Formula; Symmetry; Case; Functional; Energy relative to the unstrained cell [meV/atom]; Mean in-plane stress, positive in tension [GPa]
Ti2SeS; Pmm2; +3.6% biaxial strain in the (010) plane, other dimensions held; DFT-PBE; 38.63; 9.756